Calculated properties

[DFT-PBE] trigonal Ta2NbC3(10-10) surface (space group P-3m1), 8.2 Å thin film: average nearest-neighbor distance = 2.090 Å, extent of the slab's atomic coordinates along the surface normal = 7.012 Å, minimum atomic pair distance r_min = 2.006 Å
[DFT-r2SCAN] tetragonal Ac4O4BrCl3 (space group I4mm): volumetric mass density = 7.264 g/cm^3, average nearest-neighbor distance = 2.755 Å, lattice constant a = 6.041 Å, unit cell dimension c = 14.51 Å, average distance between Cl and its 13 nearest neighbours = 3.430 Å, average distance between Br and its 13 nearest neighbours = 3.446 Å
[DFT (LDA)] monoclinic WMoIrCo2Cu3 (space group Pm) (remark: doubtful: it includes the strain energy of another functional's geometry): WMoIrCo5–WMoIrCu5 mixing energy (Amm2 endmembers as reference) = 40.89 meV/atom
[DFT-PBEsol] Ti3C2Si MAX phase, neutral titanium monovacancy (V_Ti) (6-fold site), 48 atoms per supercell: near-Fermi-level density of states (DOS, window half-width ≈ 0.4 eV) = 0.270 states/eV per atom